Simulation summary

- ordered La2Rh2In0.5Ga0.5 (C2/m): DFT-PBEsol (remark: doubtful: the cell and its end members may not have kept one structure) mixing energy relative to La2Rh2Ga and La2Rh2In in the Cmce structure -0.214 meV/atom